When a substitutional Ti impurity at the C site in silicon carbodiimide nitride (Aea2, #41) is calculated with r²SCAN, the nearest-neighbour Ti–N distance, charge state -4 is 1.80 angstrom and the Ti displacement from the ideal lattice site, charge state -4 is 1.28 angstrom.